First-principles data

MgTa2S4 (space group Pnnm) by hybrid DFT (HSE06) → calculated band gap Eg 0.9 eV
PdPtTe2Se2 (space group P21/c, No. 14), (010) slab, thickness t = 9.8 Å by TASK → calculated band gap Eg 0.0 eV